First-principles data

Li₂RbSb (space group R3̄m) | MACE-MPA-0+D3(BJ) (machine-learned potential) | incompressibility 23 GPa
BaLiN (space group P4₂/mmc) | PET-OMat-S (machine-learned potential) | incompressibility 43 GPa
TiNbP2 (space group R3m) | MACE-MPA-0 (machine-learned potential) | incompressibility 140 GPa
KLiHgS2 (space group I-4m2) | PBEsol | incompressibility 28 GPa
CuSc₂Mg₂ (space group I4/mmm) | SevenNet-0 (machine-learned potential) | incompressibility 64 GPa
Ba₂OPo (space group P4/nmm) | PBEsol | incompressibility 37 GPa
TlGaSrS₄ (space group P4/nbm) | MACE-MPA-0 (machine-learned potential) | incompressibility 30 GPa
ZnHgCd₂SeS₃ (space group Pmm2) | MACE-MPA-0 (machine-learned potential) | incompressibility 51 GPa
GaInMg₅ (space group P4/mmm) | SevenNet-0 (machine-learned potential) | incompressibility 38 GPa
AlScYAg (space group F4̄3m) | HISS | incompressibility 76 GPa
HgCd₄Te₅ (space group R3m) | PBEsol | incompressibility 41 GPa
Zn₂MgSSe₂ (space group Cmc2₁) | PET-MAD-S 1.6 (machine-learned potential) | incompressibility 60 GPa
Al₆Pt (space group C2/m) | PBEsol | incompressibility 105 GPa
GaZnNi (space group P4₂/mmc) | PBEsol | incompressibility 120 GPa
Ti₄CSb₂P (space group P3̄m1) | PET-OMat-S (machine-learned potential) | incompressibility 126 GPa
Ga₂Lu₂La (space group I4/mmm) | HSE06 | incompressibility 59 GPa
Ti₂WO₆ (space group C2) | PBEsol | incompressibility 71 GPa
EuFeCoP2 (space group I-4m2) | PBEsol | incompressibility 103 GPa
RhRuZrMg (space group F4̄3m) | PET-OMat-S (machine-learned potential) | incompressibility 147 GPa
CuNb (space group Cmcm) | MACE-MPA-0 (machine-learned potential) | incompressibility 157 GPa
Ga2InN2As (space group P3m1) | PBEsol | incompressibility 109 GPa
La₂Br₄ICl (space group Amm2) | HSE06 (remark: doubtful: it relaxed to a cell whose proportions differ from the given one's by over 8%) | incompressibility 9 GPa
Mo₃NbTa₂ (space group R3̄m) | PET-OMAD-S (machine-learned potential) | incompressibility 214 GPa
Sc₂MnO (space group R3m) | SevenNet-l3i5 (machine-learned potential) (remark: doubtful: it relaxed to a cell whose proportions differ from the given one's by over 8%) | incompressibility 172 GPa
Ga₅PAs₃Sb (space group R3m) | GFN1-xTB (tight binding) | incompressibility 58 GPa
In₅P₄Sb (space group I4̄m2) | PET-OMAD-S (machine-learned potential) | incompressibility 59 GPa
SrSb (space group P63/mmc) | PBEsol | incompressibility 36 GPa
In₄NAs₂Bi (space group I4̄) | PBEsol | incompressibility 60 GPa
AlAuSeS (space group P2) | PBEsol | incompressibility 73 GPa
Hg₅Cd₂Te₇ (space group R3m) | MACE-MPA-0 (machine-learned potential) | incompressibility 36 GPa
Co₄AsP₃SeS₃ (space group R3) | PET-OMat-S (machine-learned potential) | incompressibility 138 GPa
GaAl₅Cu₂La₂ (space group Amm2) | PBEsol | incompressibility 89 GPa